DFT results

[LAK on r²SCAN geometries] amorphous In-Ga-Zn oxide (In:Ga:Zn = 5:1:6), In atom (bonded to 5 O at 2.08 to 2.19 Å) (the higher in coupling of 2 such), defect-free, quenched sample 6 (remark: such values missed their lab check, which had only other elements; a learned potential made the glass): quadrupole coupling C_Q of ¹¹⁵In = 174 MHz
[RPBE//r²SCAN+rVV10] N adsorbed on clean Si(100)-p(2×2) with tilted dimers, 13.5 atoms/nm², reaction NH3(g) → N(surface) + 3/2 H2(g), periodic surface cell, 1.18 nm² in area (remark: r2SCAN+rVV10 missed its lab check on metals; a rebuilt layer, which a real surface needn't reach): mean reaction energy (from zero up to this coverage) = -0.26 eV
[HSE06-D3(BJ) on r²SCAN+rVV10 geometries] ZrSSe (Se-Zr-S from the bottom) on HfSe2 bilayer as its top layer slides from the AbC AbC into the AbC BcA stacking, sites labeled bottom to top, uppercase for anions and lowercase for cations, strained to the same lattice parameter (remark: not checked against measurements): change in the electrostatic potential step (vacuum above minus below) = 17.5 mV, switchable 2D polarization (half the magnitude of the change in the vertical dipole per area) = 0.077 pC/m
[r²SCAN+rVV10] hydroxylated monoclinic HfO2(-111), with 2.3 terminal OH and 2.3 bridging OH per nm², surface O atom (bonded to H and Hf, and to Cu of the adsorbate; 0.1 Å above the adsorbate-free surface's top heavy atom) beside the adsorbed product of the step O-H* + Cu(hfac)(vtms) → O-Cu(vtms)* + Hhfac (vtms = vinyltrimethylsilane), coverage 0.76 per nm² (remark: the product may have lower forms): bond length O-H = 0.96 Å, bond length O-Hf = 2.11 Å, bond length O-Cu (to the adsorbate) = 1.96 Å
[DFT-r2SCAN] amorphous InGaZnO4 of low density (4.75 g/cm³), In atom (bonded to 5 O; to 6 O without the defect; 2.25 Å from the defect) at an O vacancy (charge +2; the missing O was bonded to 3 In and 1 Ga; nearest metals In at 2.0 Å, In at 2.2 Å, Ga at 2.4 Å, In at 2.8 Å and Zn at 3.6 Å) (remark: such values missed their lab check, which had only other elements; a learned potential made the glass; includes a lasting rearrangement of the glass): quadrupole coupling C_Q of ¹¹⁵In = -110 MHz, field-gradient asymmetry η = 0.46
[HSE06 on r²SCAN geometries] amorphous In-Ga-Zn oxide (In:Ga:Zn = 2:1:3), O atom (bonded to 1 In, 1 Ga and 2 Zn; 3.73 Å from the defect) at interstitial H (charge -1; as a hydroxyl; nearest metals In at 2.3 Å, In at 2.5 Å, Zn at 2.5 Å, Zn at 2.6 Å and Zn at 2.7 Å) (remark: such values missed their lab check; a learned potential made the glass; metals trap two of the electrons, and in HSE06 such forms are almost never as stable as charge +1; the sign means little, as η is near 1): quadrupole coupling C_Q of ¹⁷O = -2.34 MHz
[DFT-HSE06] hexagonal lanthanum oxide (P-3m1), aluminum–aluminum complex (Al_La–Al_La), charge +1, spin 1/2, about C1 symmetry, nucleus: Al with 4 O at 1.77 to 1.86 Å and 1 Al at 2.65 Å, part of the defect, 5.96 Å from the atom with the most spin: quadrupole coupling eQVzz/h of ²⁷Al = 12.2 MHz, field-gradient asymmetry η = 0.26, net spin on the atom (in its Voronoi cell) = 0.000 electrons
[transition-state theory with Eckart tunneling on r²SCAN-D4//ωB97X-D3(BJ)] bimolecular gas-phase abstraction step NH2 + Sn(CH3)4 → NH3 + Sn(CH2)(CH3)3: log10 of the rate constant in cm³ molecule⁻¹ s⁻¹ (100 °C, high-pressure limit) = -13.8, log10 of the rate constant in cm³ molecule⁻¹ s⁻¹ (200 °C, high-pressure limit) = -13.5, log10 of the rate constant in cm³ molecule⁻¹ s⁻¹ (300 °C, high-pressure limit) = -13.3, log10 of the rate constant in cm³ molecule⁻¹ s⁻¹ (400 °C, high-pressure limit) = -13.1
[DFT-r2SCAN] wurtzite zinc oxide, silver–vacancy complex (Ag_Zn–V_Zn), charge -1, atom: Ag with 4 O at 1.93 to 2.37 Å, part of the defect: Bader charge of Ag (ground state) = 1.02 e
[LAK on r²SCAN geometries] BP (F-43m) with 6.25% of the B atoms replaced by Ge (2.7×10²¹ cm⁻³), neutral dopants arranged periodically, fixed undoped r2SCAN cell, without spin-orbit interaction (remark: not checked against measurements; the Fermi level is uncertain): Fermi level above the conduction band edge = 0.478 eV
[RPBE at r²SCAN's lattice] 4H-silicon carbide, carbon–titanium complex (C_Si–Ti_Si), 4H structure, charge state -1, defect point group C1: mean distance from C to 2 C neighbours (for the defect's C, 96-site cell, one k-point) = 1.625 Å
[rev-vdW-DF2] β-Si3N4(0001) with 6.0 NH2 and 6.0 NH per nm², band of the Si-N stretch of NH2 bonded to Si (2 modes per cell) at the reacting site after the step N-H* + Mo(NtBu)2(NMe2)2 → N-Mo(NtBu)2(NMe2)* + HNMe2, 1.5 nm² cell (remark: not checked against measurements; the product may have lower forms): infrared intensity (per cell, field normal to the surface) = 0.0 km/mol